Q: What does r2SCAN with semicore states give for an O atom (bonded to 3 In and 1 Zn at 2.02 to 2.34 Å) in amorphous InGaZnO4 (defect-free, quenched sample 5) (remark: such values missed their lab check; a learned potential made the glass)?
A: The nuclear quadrupole coupling constant C_Q of ¹⁷O is 2.12 MHz.